gas-phase dissociative ionization e⁻ + TiH(NHMe)3 → Ti(NHMe)3⁺ + H + 2 e⁻ by PBE0-D3(BJ)//ωB97X-D3(BJ) (remark: not checked against measurements) => thermochemical threshold energy at 0 K 8.41 eV
Hf$_{0.5}$Zr$_{0.5}$O$_2$ in the tetragonal P42/nmc structure with La replacing 12.5% of the cations, charge-balanced by vacancies on 3.12% of the O sites, clamped to the polar phase's (111) plane at -2% biaxial strain, in its own lowest orientation, one quasi-random Hf14Zr14La4O62 cell by HSE06 on r2SCAN+rVV10 geometries (remark: not checked against measurements; the tetragonal cell is distorted, and is tetragonal only on average) => calculated band gap (counting any defect levels) 5.38 eV
reaction [Co(H$_2$O)$_6$]³⁺ + CH$_2$N$_5$⁻ ⇌ [Co(CH$_2$N$_5$)(H$_2$O)$_5$]²⁺ + H$_2$O in aqueous solution, ligand, in any protonation state: 5-aminotetrazolate by r2SCAN-D4/SMD//B3LYP-D4 with 12 explicit outer waters (remark: the same calculation in ωB97M-V/SMD missed its lab check; the method's mean absolute error on like measurements is 1.9 log units; a ligand is largely a radical, so the oxidation state is only formal) => log10 of the binding constant at 25 °C 1.3
α-cristobalite SiO$_2$(101) surface with 4.9 single silanol groups per nm², C atom (in C4H10AlO4; bonded to 3 H and Al) of the adsorbed product of the step O-AlMe(OiPr)* + O3 → O-AlMe(OCMe2-OOOH)* (earlier: AlMe2(OiPr) monomer binds at O-H and loses Me as CH4), coverage 0.61 per nm² by HSE06 ΔSCF on r2SCAN+rVV10 geometries (remark: its lab check passed, but had no case like this; the product may have lower forms) => core-level C 1s binding energy (from the vacuum level of the adsorbate-free surface, calibrated to one measured line) 288.97 eV
the gas-phase ion-pair formation e⁻ + SnMe(NH2) → Sn(NH2)⁺ + CH3⁻ + e⁻ by r2SCAN-D4//ωB97X-D3(BJ) (remark: not checked against measurements) => thermochemical threshold energy at 0 K 9.10 eV
Ir(111), with a quarter layer of O in fcc hollows (2×2), surface O atom (bonded to 3 Ir, and to Al of the adsorbate; 0.1 Å above the adsorbate-free surface's top heavy atom) beside intact adsorbed AlMe2Cl, coverage 0.98 per nm² by r2SCAN on r2SCAN+rVV10 geometries (remark: at best metastable, as a reacted form is lower) => Bader charge of O (ground state) -1.13 e, Bader charge of O (with the core hole, counting its charge) -0.80 e
S substituting for Al at the metastable form of the coincidence interface of Al-terminated θ-CuAl2(001) with N-terminated WC-type TaN(0001), one solute atom per 1.08 nm², matched at 3:15 surface cells, rotated by 15°, TaN strained by 0.1% and -3.7% by GGA-PBEsol (remark: the same calculation in r2SCAN missed its lab check; an idealized interface, with no sites tried inside the TaN; the clean interface may be only metastable; a lower structure may exist; the fracture surfaces are metastable; the conductor would break within itself first) => Rice-Wang change in the work of separation per solute atom (negative if embrittling) (solute on the CuAl2 fracture surface) -1.52 eV
amorphous In-Zn oxide (In:Zn = 1:3), O atom (bonded to 1 In and 3 Zn at 2.01 to 2.18 Å), defect-free, quenched sample 4 by r2SCAN with semicore states (remark: such values missed their lab check; a learned potential made the glass) => quadrupole coupling C_Q of ¹⁷O -1.73 MHz